Simulation summary

When monoclinic SrTi₃O₇ [P2₁/m] (+2% axial strain in the [100] direction) is calculated with PBEsol, the hole effective mass (harmonic mean over directions) is 2.280 m0, the strain energy is 2.059 meV/atom and the longitudinal stress in uniaxial tension (+) or compression (−) is 2.857 GPa.